DFT results

Q: What does GGA-PBEsol give for an ordered alloy formed by replacing 1 out of every 8 Al atoms with In in AlN (P63mc) (wurtzite structure, neutral Al7InN8 cell of symmetry P3m1, in shear on (10-10) along [-12-10], other stresses relaxed)?
A: The τ_true(γ = 21%) is 15.6 GPa and the τ_true(γ = 24.5%) is 15.2 GPa.

Q: What does GGA-PBEsol give for Cu (Fm-3m) (under a constant hydrostatic tension of 2 GPa, in shear on (111) along [11-2], other stresses relaxed, stress and strain counted from the hydrostatic state)?
A: The τ_true(γ = 1.4%) is 0.50 GPa, the τ_true(γ = 3.5%) is 1.14 GPa, the τ_true(γ = 7%) is 1.91 GPa, the τ_true(γ = 10.5%) is 2.32 GPa, the τ_true(γ = 12.2%) is 2.40 GPa and the τ_true(γ = 14%) is 2.41 GPa.

Task: estimate the r²SCAN result for an ordered alloy formed by replacing 1 out of every 16 Si atoms with Zn in Si (Fd-3m) (neutral Si15Zn cell of symmetry F-43m, in shear on (111) along [11-2], other stresses relaxed).
Answer: τ_true(γ = 1.4%) 0.51 GPa, τ_true(γ = 3.5%) 1.18 GPa, τ_true(γ = 7%) 2.38 GPa, τ_true(γ = 10.5%) 3.62 GPa, τ_true(γ = 14%) 4.87 GPa and τ_true(γ = 17.5%) 5.92 GPa

Task: estimate the RPBE result for Ta (Im-3m) (in shear on (110) along [001], other stresses relaxed) (remark: past the first instability in r2SCAN).
Answer: τ_true(γ = 17.5%) 9.94 GPa, τ_true(γ = 21%) 11.7 GPa, τ_true(γ = 24.5%) 13.3 GPa, τ_true(γ = 28%) 14.6 GPa, τ_true(γ = 31.5%) 14.8 GPa and τ_true(γ = 35%) 14.5 GPa

Q: What does RPBE give for Rh (Fm-3m) (under a constant hydrostatic pressure of 8 GPa, in shear on (111) along [11-2], other stresses relaxed, stress and strain counted from the hydrostatic state)?
A: The τ_true(γ = 1.4%) is 1.93 GPa, the τ_true(γ = 3.5%) is 4.65 GPa, the τ_true(γ = 7%) is 8.49 GPa, the τ_true(γ = 10.5%) is 11.2 GPa, the τ_true(γ = 12.2%) is 12.0 GPa and the τ_true(γ = 14%) is 12.4 GPa.

Task: estimate the RPBE result for ZrB2 (P6/mmm) (AlB2-type structure, in shear on (10-10) along [0001], other stresses relaxed).
Answer: τ_true(γ = 21%) 41.3 GPa, τ_true(γ = 24.5%) 44.8 GPa and τ_true(γ = 28%) 46.0 GPa

Q: What does RPBE give for GaN (P63mc) (wurtzite structure, under a constant hydrostatic pressure of 4 GPa, in shear on (0001) along [1-100], other stresses relaxed, stress and strain counted from the hydrostatic state)?
A: The τ_true(γ = 21%) is 15.3 GPa, the τ_true(γ = 24.5%) is 16.8 GPa, the τ_true(γ = 28%) is 17.9 GPa, the τ_true(γ = 31.5%) is 18.6 GPa and the τ_true(γ = 35%) is 18.6 GPa.

Q: What does r²SCAN give for W (Im-3m) (under a constant hydrostatic tension of 2 GPa, in shear on (112) along [-1-11], other stresses relaxed, stress and strain counted from the hydrostatic state)?
A: The τ_true(γ = 1.4%) is 2.38 GPa, the τ_true(γ = 3.5%) is 5.74 GPa, the τ_true(γ = 7%) is 10.8 GPa, the τ_true(γ = 10.5%) is 14.9 GPa, the τ_true(γ = 14%) is 17.7 GPa and the τ_true(γ = 17.5%) is 18.6 GPa.

Task: estimate the RPBE result for N4Si3 (P63/m) (β-Si3N4-type structure, in shear on (10-10) along [-12-10], other stresses relaxed) (remark: past the peak, where the crystal may have given way).
Answer: τ_true(γ = 26.2%) 20.3 GPa

Q: What does GGA-PBEsol give for an ordered alloy formed by replacing 1 out of every 8 Ga atoms with Zn in AsGa (F-43m) (neutral Ga7ZnAs8 cell of symmetry F-43m, in shear on (111) along [11-2], other stresses relaxed)?
A: The τ_true(γ = 1.4%) is 0.36 GPa, the τ_true(γ = 3.5%) is 0.89 GPa, the τ_true(γ = 7%) is 1.72 GPa, the τ_true(γ = 10.5%) is 2.51 GPa, the τ_true(γ = 14%) is 3.19 GPa and the τ_true(γ = 17.5%) is 3.77 GPa.

Task: estimate the r²SCAN result for CSi (P63mc) (4H polytype, in shear on (10-10) along [0001], other stresses relaxed).
Answer: τ_true(γ = 21%) 32.4 GPa, τ_true(γ = 24.5%) 35.7 GPa, τ_true(γ = 28%) 37.9 GPa and τ_true(γ = 29.8%) 38.0 GPa

Q: What does r²SCAN give for Al2Pt (Fm-3m) (fluorite-type structure, in shear on (001) along [100], other stresses relaxed)?
A: The τ_true(γ = 1.4%) is 0.72 GPa, the τ_true(γ = 3.5%) is 1.73 GPa, the τ_true(γ = 7%) is 2.83 GPa and the τ_true(γ = 8.8%) is 3.29 GPa.

Q: What does GGA-PBEsol give for Ti (P63/mmc) (in shear on (0001) along [1-100], other stresses relaxed) (remark: in r2SCAN the structure is unstable, or nearly so, even before it's strained; sensitive to the electronic smearing)?
A: The τ_true(γ = 1.4%) is 0.59 GPa, the τ_true(γ = 3.5%) is 1.45 GPa, the τ_true(γ = 7%) is 2.78 GPa, the τ_true(γ = 10.5%) is 3.90 GPa, the τ_true(γ = 14%) is 4.78 GPa and the τ_true(γ = 17.5%) is 5.23 GPa.

Q: What does r²SCAN give for an ordered alloy formed by replacing 1 out of every 2 Ge atoms with Si in Ge (Fd-3m) (neutral GeSi cell of symmetry F-43m, in shear on (111) along [11-2], other stresses relaxed)?
A: The τ_true(γ = 21%) is 7.34 GPa, the τ_true(γ = 24.5%) is 7.61 GPa, the τ_true(γ = 28%) is 7.79 GPa, the τ_true(γ = 31.5%) is 8.02 GPa, the τ_true(γ = 35%) is 7.93 GPa and the τ_true(γ = 38.5%) is 7.61 GPa.

Q: What does r²SCAN give for Nb (Im-3m) (in shear on (112) along [-1-11], other stresses relaxed) (remark: the structure may change to another form before the highest stress)?
A: The τ_true(γ = 2.4%) is 0.18 GPa, the τ_true(γ = 3%) is 0.18 GPa, the τ_true(γ = 3.5%) is 0.31 GPa, the τ_true(γ = 5.2%) is 0.89 GPa, the τ_true(γ = 7%) is 1.62 GPa and the τ_true(γ = 10.5%) is 3.26 GPa.

Q: What does r²SCAN give for AlRu (Pm-3m) (in shear on (112) along [11-1], other stresses relaxed) (remark: run without spin, though a magnetic state lies lower at the highest stress)?
A: The τ_true(γ = 1.4%) is 1.45 GPa, the τ_true(γ = 3.5%) is 3.65 GPa, the τ_true(γ = 7%) is 7.45 GPa, the τ_true(γ = 10.5%) is 11.3 GPa, the τ_true(γ = 14%) is 14.9 GPa and the τ_true(γ = 17.5%) is 18.0 GPa.

Q: What does RPBE give for Ru (P63/mmc) (in shear on (10-10) along [-12-10], other stresses relaxed)?
A: The τ_true(γ = 1.4%) is 2.55 GPa, the τ_true(γ = 3.5%) is 6.34 GPa, the τ_true(γ = 7%) is 12.2 GPa and the τ_true(γ = 10.5%) is 17.0 GPa.

Q: What does RPBE give for O2Si (P3121) (α-quartz structure, in shear on (01-11) along [-12-1-3], other stresses relaxed) (remark: the indices depend on the axes' setting, which may be turned 180° about c from the usual one)?
A: The τ_true(γ = 1.4%) is 0.50 GPa, the τ_true(γ = 3.5%) is 1.25 GPa, the τ_true(γ = 7%) is 2.44 GPa, the τ_true(γ = 10.5%) is 3.64 GPa, the τ_true(γ = 14%) is 4.90 GPa and the τ_true(γ = 17.5%) is 6.17 GPa.

Task: estimate the RPBE result for Ir (Fm-3m) (in shear on (110) along [1-10], other stresses relaxed).
Answer: τ_true(γ = 1.4%) 2.38 GPa, τ_true(γ = 3.5%) 6.01 GPa, τ_true(γ = 7%) 11.8 GPa and τ_true(γ = 10.5%) 17.1 GPa

Task: estimate the RPBE result for CdTe (F-43m) (in shear on (111) along [11-2], other stresses relaxed).
Answer: τ_true(γ = 1.4%) 0.13 GPa, τ_true(γ = 3.5%) 0.33 GPa, τ_true(γ = 7%) 0.62 GPa, τ_true(γ = 10.5%) 0.88 GPa, τ_true(γ = 14%) 1.10 GPa and τ_true(γ = 17.5%) 1.29 GPa

Q: What does r²SCAN give for Si2W (I4/mmm) (C11b structure, under a constant hydrostatic pressure of 4 GPa, in shear on (110) along [1-11], other stresses relaxed, stress and strain counted from the hydrostatic state)?
A: The τ_true(γ = 21%) is 31.5 GPa, the τ_true(γ = 24.5%) is 32.3 GPa and the τ_true(γ = 28%) is 31.5 GPa.

Q: What does GGA-PBEsol give for Au (Fm-3m) (in shear on (110) along [001], other stresses relaxed) (remark: past the first instability in r2SCAN)?
A: The τ_true(γ = 10.5%) is 2.89 GPa, the τ_true(γ = 14%) is 3.31 GPa, the τ_true(γ = 17.5%) is 3.42 GPa, the τ_true(γ = 21%) is 3.41 GPa and the τ_true(γ = 24.5%) is 3.30 GPa.

Task: estimate the RPBE result for InP (F-43m) (under a constant hydrostatic pressure of 4 GPa, in shear on (111) along [11-2], other stresses relaxed, stress and strain counted from the hydrostatic state).
Answer: τ_true(γ = 1.4%) 0.33 GPa, τ_true(γ = 3.5%) 0.79 GPa, τ_true(γ = 7%) 1.47 GPa, τ_true(γ = 10.5%) 2.04 GPa, τ_true(γ = 14%) 2.51 GPa and τ_true(γ = 17.5%) 2.89 GPa

Q: What does RPBE give for CoSi2 (Fm-3m) (fluorite-type structure, in shear on (001) along [100], other stresses relaxed)?
A: The τ_true(γ = 1.4%) is 1.20 GPa, the τ_true(γ = 3.5%) is 2.88 GPa and the τ_true(γ = 7%) is 4.92 GPa.

Task: estimate the RPBE result for LiNbO3 (R3c) (LiNbO3-type structure, in shear on (0001) along [1-100], other stresses relaxed).
Answer: τ_true(γ = 12.2%) 2.20 GPa and τ_true(γ = 14%) 2.03 GPa

Task: estimate the RPBE result for AlNi (Pm-3m) (in shear on (112) along [-1-11], other stresses relaxed).
Answer: τ_true(γ = 1.4%) 0.59 GPa, τ_true(γ = 3.5%) 1.34 GPa, τ_true(γ = 7%) 2.37 GPa, τ_true(γ = 10.5%) 3.23 GPa, τ_true(γ = 14%) 3.97 GPa and τ_true(γ = 17.5%) 4.58 GPa

Task: estimate the r²SCAN result for TiSi2 (Fddd) (C54 structure, axes b < a < c, in shear on (001) along [110], other stresses relaxed).
Answer: τ_true(γ = 1.4%) 1.22 GPa, τ_true(γ = 3.5%) 3.05 GPa, τ_true(γ = 7%) 6.17 GPa, τ_true(γ = 10.5%) 9.28 GPa, τ_true(γ = 14%) 12.1 GPa and τ_true(γ = 17.5%) 14.5 GPa

Task: estimate the RPBE result for Pt (Fm-3m) (in shear on (110) along [001], other stresses relaxed) (remark: sensitive to the electronic smearing; past the first instability in r2SCAN).
Answer: τ_true(γ = 7%) 3.43 GPa, τ_true(γ = 10.5%) 4.60 GPa, τ_true(γ = 14%) 5.34 GPa, τ_true(γ = 16%) 5.45 GPa, τ_true(γ = 17.5%) 5.38 GPa and τ_true(γ = 19.2%) 5.20 GPa

Task: estimate the RPBE result for HfO2 (P21/c) (baddeleyite structure, axes a < b < c, β = 100°, in shear on (101) along [010], other stresses relaxed).
Answer: τ_true(γ = 14%) 8.01 GPa

Q: What does RPBE give for MoSi2 (I4/mmm) (C11b structure, under a constant hydrostatic pressure of 4 GPa, in shear on (110) along [1-11], other stresses relaxed, stress and strain counted from the hydrostatic state)?
A: The τ_true(γ = 1.4%) is 2.56 GPa, the τ_true(γ = 3.5%) is 6.35 GPa, the τ_true(γ = 7%) is 12.3 GPa, the τ_true(γ = 10.5%) is 17.7 GPa, the τ_true(γ = 14%) is 22.1 GPa and the τ_true(γ = 17.5%) is 25.5 GPa.

Task: estimate the GGA-PBEsol result for NiSi (Pnma) (MnP-type structure, axes b < a < c, in shear on (100) along [010], other stresses relaxed) (remark: not well converged with the k-mesh, so an early peak may not be real).
Answer: τ_true(γ = 11.4%) 12.8 GPa, τ_true(γ = 11.7%) 12.7 GPa, τ_true(γ = 12.2%) 12.8 GPa and τ_true(γ = 14%) 13.7 GPa

Task: estimate the GGA-PBEsol result for TaN (P-6m2) (WC-type structure, in shear on (11-22) along [-1-123], other stresses relaxed).
Answer: τ_true(γ = 1.4%) 4.11 GPa, τ_true(γ = 3.5%) 10.4 GPa, τ_true(γ = 7%) 21.4 GPa, τ_true(γ = 10.5%) 32.5 GPa, τ_true(γ = 14%) 43.6 GPa and τ_true(γ = 17.5%) 54.1 GPa